{"formula": "NaInGeSe4", "sg": "P21/c", "xc": "r2SCAN+rVV10", "computed band gap [eV]": 2.06}
{"formula": "YAlO3", "sg": "P63cm", "xc": "HSE06 hybrid DFT", "computed band gap [eV]": 5.71}
{"formula": "Pb₈Ti₇WO₂₄", "sg": "Pm3̄m, No. 221", "xc": "HSE06 hybrid DFT", "computed band gap [eV]": 0.00}
{"formula": "Li₃LaP₂", "sg": "P3̄m1, No. 164", "xc": "HSE06 hybrid DFT", "computed band gap [eV]": 1.02}
{"formula": "Hg₂Mo₂O₇", "sg": "P2/c, No. 13", "xc": "HSE06 hybrid DFT", "computed band gap [eV]": 3.17}
{"formula": "GeSiS₄", "sg": "I4̄, No. 82", "xc": "an optimally tuned hybrid with spin-orbit coupling", "computed band gap [eV]": 4.20}
{"formula": "RbNa₂Ag₃P₂", "sg": "R3̄m, No. 166", "xc": "HSE06 hybrid DFT", "computed band gap [eV]": 1.12}
{"formula": "Pb₇MgGa₁₆Te₁₆Se₁₆", "sg": "C2, No. 5", "xc": "HSEsol", "computed band gap [eV]": 1.81}
{"formula": "Ca₂VO₄Cl", "sg": "Pbcm, No. 57", "xc": "DD-r2SCANH", "computed band gap [eV]": 6.38}
{"formula": "Y₈Sc₇O₂₀(AsO₄)", "sg": "P1̄, No. 2", "case": "spin-unpolarized", "xc": "r2SCAN0", "computed band gap [eV]": 4.94}
{"formula": "Hf₇Mo(P₂O₇)₈", "sg": "P1, No. 1", "xc": "HSE06 hybrid DFT", "computed band gap [eV]": 2.16}
{"formula": "YSbSe₃", "sg": "P2₁/m, No. 11", "xc": "HSE06 hybrid DFT", "computed band gap [eV]": 1.33}
{"formula": "Ag(C6H6)(ClO4)", "sg": "Cmcm", "xc": "HSE06 hybrid DFT", "computed band gap [eV]": 4.30}
{"formula": "Zr₇Ge(P₂O₇)₈", "sg": "P1̄, No. 2", "xc": "PBE0", "computed band gap [eV]": 7.04}
{"formula": "half-Heusler ThRhSb", "xc": "DD-r2SCANH with spin-orbit coupling", "computed band gap [eV]": 1.11}
{"formula": "TlCuHfSe₃", "sg": "Cmcm, No. 63", "xc": "r2SCANh", "computed band gap [eV]": 1.28}